Calculated properties

formula, symmetry, system, method, calculated bandgap [eV], measured
GeSi2N4, P21/m, -, DFT-HSE06, 5.22, -
Na2MgCd, P63/mmc, +4.5% uniaxial strain along [1-100], DFT-PBE, 0.00, -
titanium diselenide, -, two-dimensional structure, HSE03, 0.00, -
ordered In0.5Al0.5N, P3m1, -1% [0001] uniaxial strain, GW (G0W0 from PBE), 2.00, "In0.5Al0.5N (alloy, wurtzite, P63mc): optical gap 2.56 eV (film, sputtered on sapphire, degenerate n-type 10^20-10^21 cm-3, Burstein-Moss shifted)"